Al<sub>3</sub>PtTiW in No. 38, -3% uniaxial strain along [010], other dimensions held by r2SCAN+SOC → density of states within about 0.2 eV of the Fermi level 0.272 states/eV per atom, energy relative to the unstrained cell 10.90 meV/atom, uniaxial stress, positive in tension -8.078 GPa
Ba<sub>5</sub>MgS<sub>6</sub> in No. 12 by DFT-HSE06 → theoretical band gap 3.15 eV
SiTiY in No. 129 by PET-OMat-S (machine-learned potential) → volume 20.6 Å³/atom
B20 nickel monosilicide, +2.4% uniaxial strain along [001] by vdW-DF2 → theoretical band gap 0.00 eV [lab value: unstrained NiSi (Pnma): band gap 0 eV (metallic, no gap)]
InSn in No. 221 by DFT (LDA) → theoretical band gap 0.00 eV [lab value: InSn (phase not stated): band gap 0 eV (a metal, no gap)]
Al<sub>3</sub>CoNiPt in No. 99 by DFT (LDA) → formation energy -0.78 eV/atom
GaGeInTe<sub>3</sub> in No. 107, +1% biaxial strain in the (100) plane by r2SCAN+SOC → energy relative to the unstrained cell 0.992 meV/atom, mean in-plane stress, positive in tension 0.589 GPa
F<sub>6</sub>HgRbSc in No. 149, +2.4% uniaxial strain along [11-20] by DFT-PBEsol (remark: without LO-TO splitting) → highest zone-center phonon 469 cm-1